Calculated properties

hafnium tin platinum selenide (Hf2Sn2PtSe10) [Cm], atomically thin sheet, 2L | rev-vdW-DF2 | electron affinity 5.09 eV
ZrSSe [Pmn21], atomically thin sheet, 1L | r2SCAN+D3(BJ) | electron affinity 5.18 eV
(100)-oriented BaAgSF surface [P4/nmm], thickness t = 16.8 Å | AM05 | electron affinity 2.27 eV
AgBO2 [C2/c], (001) surface, 11.4 Å film | TASK | electron affinity 3.27 eV
(11-20)-oriented BaCdOS surface [P63mc], thickness t = 10.4 Å | HISS | electron affinity 1.96 eV
copper zirconium sulfide (Cu2ZrS3) [C2/m], (001) facet, thickness t = 12.8 Å | HSE06 | electron affinity 3.83 eV
radium magnesium sulfide (RaMg2S3) [Immm], (010) facet, thickness t = 10.4 Å | HSE06 | electron affinity 2.18 eV
Li2O [Pnma], (010) surface, 9.3 Å film | r2SCAN | electron affinity 0.94 eV
(001)-oriented ordered In0.5Al0.5Se surface [C2/c], thickness t = 22.1 Å | LDA | electron affinity 4.35 eV
calcium copper oxide (CaCuO2) [Cmcm], (001) facet, thickness t = 7.7 Å | r2SCAN | electron affinity 3.64 eV
HfNAt [Pmmn], atomically thin sheet, 1L | rev-vdW-DF2 | electron affinity 3.94 eV
(100)-oriented Rb2N3I surface [P4/mbm], thickness t = 6.2 Å | PBEsol | electron affinity 1.47 eV
(100)-oriented ordered In0.2Al0.8Sb surface [I-4m2], thickness t = 8.8 Å | MGGAC | electron affinity 4.12 eV
(010)-oriented Cd2ZnS2Te surface [Imm2], thickness t = 8.4 Å | LDA | electron affinity 4.52 eV
LaCrF6 [Fm-3m], (001) surface, 4.2 Å film | PBEsol | electron affinity 4.08 eV
yttrium scandium aluminum nitride (YSc4AlN6) [C2/m], (100) facet, thickness t = 9.5 Å | LDA | electron affinity 3.17 eV